Task: estimate the PBEsol result for V_{Al}⁰ (site 1 of 2) in La₃Al₄Si₆ (space group No. 164) (52-atom cell).
Answer: D(E) averaged from about 0.4 eV below to about 0.4 eV above EF 0.324 states/eV per atom

Q: What does LDA give for Ba₂Bi (space group No. 139)?
A: The D(E) averaged from about 0.4 eV below to about 0.4 eV above EF is 0.699 states/eV per atom.

Task: estimate the r2SCAN result for Fe_{Al} (next to 4 Al and 8 Ni) in Ni₅Al₃ (space group No. 65) (1 in 12).
Answer: D(E) averaged from about 0.4 eV below to about 0.4 eV above EF 0.453 states/eV per atom, spin polarisation near the Fermi level -10.40 %, total spin moment ms of the cell 3.4 Bohr magnetons and largest single-site spin moment (m_max) 3.041 Bohr magnetons

Task: estimate the HSE03 result for Ca_{Ta} in rock salt tantalum(IV) carbide (space group No. 225) (1 in 27).
Answer: D(E) averaged from about 0.4 eV below to about 0.4 eV above EF 0.250 states/eV per atom